Simulation summary

compound	system	method	shortest Ti-H distance [Å]
Ti adatom on freestanding h-BN monolayer with a one-ring, six-atom pore, 6 rim atoms each bonded to one H	in its adsorbed configuration	r²SCAN+rVV10	2.30